DFT results

[r2SCAN] orthorhombic Sn3Pt4Ca2 (Cmce): formation energy = -0.83 eV atom⁻¹
[r²SCAN+rVV10] rhombohedral InLaK2I6 (R3): formation energy = -1.43 eV atom⁻¹
[r2SCAN] monoclinic Al11NbCa (C2/m): formation energy = -0.16 eV atom⁻¹
[r2SCAN] γ-Mo4YbK5O16: formation energy = -2.40 eV atom⁻¹